Simulation summary

HSE06 with spin–orbit coupling run on SnCu₂Te₃ (Imm2, #44), holes finished: highest power factor normalised by the relaxation time at 600 K with a Seebeck coefficient of magnitude no less than 100 microvolts per K = 14 ×10¹⁰ W/(m K² s), highest power factor normalised by the relaxation time at 900 K with a Seebeck coefficient of magnitude no less than 100 microvolts per K = 29 ×10¹⁰ W/(m K² s)
DFT (r2SCAN) run on As₂Te₂O₉ (Cc, #9) (remark: signs depend on the cell's orientation) finished: r33^el = 0.90 pm/V, r31^el = -0.35 pm/V, r62^el = -0.31 pm/V, r23^el = 0.32 pm/V, r53^el = -0.29 pm/V, r21^el = -0.35 pm/V
r2SCAN with spin–orbit coupling run on CaCu2F8 (I422), electrons finished: absolute Seebeck coefficient S(T = 600 K) at doping level N = 1e+18 cm⁻³ = -810 μV K⁻¹, absolute Seebeck coefficient S(T = 600 K) at doping level N = 1e+19 cm⁻³ = -612 μV K⁻¹, absolute Seebeck coefficient S(T = 600 K) at doping level N = 1e+20 cm⁻³ = -414 μV K⁻¹, absolute Seebeck coefficient S(T = 600 K) at doping level N = 1e+21 cm⁻³ = -218 μV K⁻¹
r2SCAN+U run on clinopyroxene CoSrGe₂O₆ finished: vibrational Helmholtz energy A_vib at 50 K = 68 meV/atom, vibrational Helmholtz energy A_vib at 100 K = 67 meV/atom, vibrational Helmholtz energy A_vib at 200 K = 57 meV/atom, vibrational Helmholtz energy A_vib at 298 K = 40 meV/atom, vibrational Helmholtz energy A_vib at 600 K = -47 meV/atom, vibrational Helmholtz energy A_vib at 1000 K = -218 meV/atom
DFT (r2SCAN) run on Zn₂SrO₃ (Immm, #71), calculated at 300 K finished: κph = 4.5 W/mK, isotopically pure κph = 4.6 W/mK, κL at 100 nm grain size = 3.4 W/mK, thermal diffusivity α (lattice only) = 1.6 mm²/s, constant-volume heat capacity = 2.87 MJ/(m³ K), anharmonic linewidth/frequency (heat-capacity-weighted, %) = 5.0
r2SCAN+U run on NdFe₃B₄O₁₂ (R32, #155) finished: rms vibrational amplitude of neodymium along a single axis at T = 298 K = 0.085 angstrom, rms vibrational amplitude of iron along a single axis at T = 298 K = 0.069 angstrom, rms vibrational amplitude of boron along a single axis at T = 298 K = 0.074 angstrom, rms vibrational amplitude of oxygen along a single axis at T = 298 K = 0.093 angstrom
DFT (r2SCAN) run on SrRuO3 (P21/m) finished: average on-site force constant of Sr = 128 N/m, average on-site force constant of Ru = 503 N/m, average on-site force constant of O = 198 N/m
DFT (r2SCAN) run on GaTi₄C₃ (P6₃/mmc, #194) finished: ω_max = 722 1/cm, ⟨ωph⟩ = 391 1/cm, Debye temperature from the mean phonon frequency = 750 K, largest gap in the phonon spectrum = 71 1/cm, zero-point vibrational energy = 72.7 meV/atom, isochoric specific heat capacity (298 K) = 0.492 kJ/(kg K)